Calculated properties

| crystal | symmetry | case | method | result |
|---|---|---|---|---|
| IrCuAl2 | P4/mmm | - | GGA-PBEsol | lowest optical phonon at the zone centre (negative if imaginary) 122.7 cm⁻¹ |
| LuLaSn6 | P4/mmm | - | SevenNet-0 (machine-learned potential) | volume 26.8 Å³ per atom |
| rhombohedral CsO$_3$Cl | R3m, rhombohedral | - | DFT-LDA | elastic constant C33 32.04 GPa; elastic constant C44 12.58 GPa; Poisson's ratio (Hill average) 0.283; longitudinal speed of sound in a polycrystal 3.253 km/s; transverse speed of sound in a polycrystal 1.790 km/s; elastic Debye temperature 227.6 K |
| monoclinic YbYH$_2$O$_4$ | Pm, monoclinic | with the lattice vectors of LaYH$_2$O$_4$ | GGA-PBEsol | mean distance to the nearest neighbour 1.635 Å; mean distance from the Yb site to its 7 nearest neighbours 2.366 Å |